Q: What does TASK give for an O vacancy with extra NH, near the a-Al$_{2}$O$_{3}$/a-InGaZnO$_{4}$ interface (z = 2.0 Å into amorphous Al$_{2}$O$_{3}$, with z = 0 at interface 1) (remark: one site in one model; the glass itself may hold the carrier; includes a wider rearrangement of the stack; the same calculation in HSE06 missed its lab check)?
A: The transition level above valence band of amorphous InGaZnO4 (+3/+2) is 0.28 eV and the transition level above valence band of amorphous InGaZnO4 (+2/0) is 0.72 eV.

Task: estimate the HISS result for Al on Ga's site with added F near the interface of amorphous SiO$_{2}$ on amorphous InGaZnO$_{4}$ (model 2) (z = 4.1 Å into amorphous InGaZnO$_{4}$, with z = 0 at interface 1) (remark: one site in one model; includes a wider rearrangement of the stack; the same calculation in HSE06 missed its lab check).
Answer: transition level above valence band of amorphous InGaZnO4 (+1/-1) 1.70 eV

Task: estimate the TASK result for near-interfacial H_i defect in an a-HfO$_{2}$/a-InGaZnO$_{4}$ stack (z = 1.0 Å into a-InGaZnO$_{4}$ (z = 0 at interface 2), nearest bonded atoms 1 O at q = +1, 1 Hf and 1 In at q = -1) (remark: one site in one model; one charge is only metastable; includes a wider rearrangement of the stack; the same calculation in HSE06 missed its lab check).
Answer: transition level above valence band of amorphous InGaZnO4 (+1/-1) 3.29 eV